First-principles data

| Compound | Space group | Case | Theory | Remark | Result |
|---|---|---|---|---|---|
| AuCa2O2Br | R-3m | (11-20) slab, 7.5 Å thick | r2SCAN meta-GGA | - | surface energy 0.75 J/m2 |
| zircon VScO4 | - | (110) slab, 4.8 Å thick | r2SCAN meta-GGA | - | electron affinity 4.97 eV |
| RhSc2GeSi | C2/m | (001) slab, 8.4 Å thick | vdW-DF3-opt1 | - | work function 3.80 eV |
| gold antimonide Au3Sb2 | R-3m | gallium-for-antimony substitution, 1/14 substitution | GGA-PBEsol | - | substitution energy -0.10 eV |
| Ti-Mo-Pt-Al compound TiMo5PtAl | Pmm2 | neutral platinum antisite on the titanium site, 32-site supercell | r2SCAN meta-GGA | - | mean outward shift of the defect site's first shell of neighbours 0.009 Å; largest shift of a host atom 0.132 Å |
| γ-AlTi | - | chromium-for-aluminum substitution, 1/16 substitution | GGA-PBEsol | - | density of states within about 0.4 eV of the Fermi level 0.883 states/eV per atom |
| AgCuIn2Te4 | I-42m | - | HSE06 hybrid DFT | - | theoretical band gap 0.70 eV |
| Fe2Co3Pd3 | P3m1 | - | SevenNet-0 (machine-learned potential) | without LO-TO splitting | highest zone-center phonon frequency 275 cm-1 |
| TaNbN | P21/m | - | r2SCAN meta-GGA | - | shortest distance between two atoms 2.146 Å |
| Hf-Ti-Mn-Ir compound HfTi3Mn3Ir | Pmmm | - | GGA-PBEsol | - | mean distance from Ti to its 8 nearest neighbours 2.607 Å |
| V-Co-Au compound V2Co2Au | P4/mbm | (100) slab, 13.6 Å thick | rev-vdW-DF2 | doubtful: it includes the strain energy of another functional's geometry | surface energy 2.67 J/m2 |
| CsCl-type PdMn | - | iron-for-manganese substitution, 1/16 substitution | PET-OMat-S (machine-learned potential) | - | substitution energy 0.57 eV |
| ScLaO2Se | Cmcm | - | HSE06+BSE | doubtful | binding energy of the lowest direct exciton 0.372 eV; energy of the lowest bright exciton 2.816 eV; refractive index at 589 nm with excitons 2.731 |
| Zr4PtAg | P4/mmm | - | EAM (force field) | - | bulk modulus 119 GPa |
| Al3PAsSb | P3m1 | neutral arsenic vacancy (site 2 of 2), 48 atoms per supercell, pure elements as reference | PET-OMat-S+D3(BJ) (machine-learned potential) | - | formation energy 3.48 eV |
| Ni2AuGa | P4/mmm | neutral Au vacancy, 32-atom cell | r2SCAN meta-GGA | - | density of states within about 0.4 eV of the Fermi level 0.728 states/eV per atom |
| La-Cr-Ga compound La2CrGa6 | Fm-3m | - | r2SCAN meta-GGA | not the ground state | lattice constant a 9.067 Å; density 6.668 g/cm³; mean distance to the nearest neighbour 2.759 Å; shortest distance between two atoms 2.625 Å |
| PtRb2Br2I4 | I4/mmm | selenium-for-bromine substitution, 1/8 substitution | MN15 | doubtful: the cell's symmetry or starting geometry may have kept it from a lower structure | theoretical widest gap near the Fermi level 2.409 eV; theoretical gap between filled and empty levels 2.409 eV |
| magnesium zinc oxide MgZn2O3 | P-3m1 | (10-10) slab, 7.8 Å thick | HSE06 hybrid DFT | - | electron affinity 4.37 eV |
| Rh-Pt-Ga compound Rh4PtGa5 | P4/mmm | (101) slab, 8.6 Å thick | HSE06 hybrid DFT | - | work function 3.80 eV |
| barium manganese platinum oxide BaMnPtO6 | P312 | - | SCAN+rVV10 | - | largest spin moment on one atom 2.527 μB |
| ThBi | Imma | Sb substituting for Bi (next to 4 Bi and 8 Th), 1 in 16 | GGA-PBEsol | - | density of states within about 0.4 eV of the Fermi level 0.986 states/eV per atom |
| nickel zinc silicide Ni3ZnSi2 | P6/mmm | neutral zinc antisite on the silicon site, 36-site supercell | r2SCAN meta-GGA | - | mean outward shift of the defect site's first shell of neighbours 0.072 Å; largest shift of a host atom 0.076 Å |
| WC-type MoN | P-6m2 | bromine-for-nitrogen substitution, 5.56% Br-doped | r2SCAN meta-GGA | - | lattice constant a 2.903 Å; lattice constant c 2.881 Å; mean distance from the doped site to its 6 nearest neighbours 2.431 Å; change in volume per atom 4.364 % |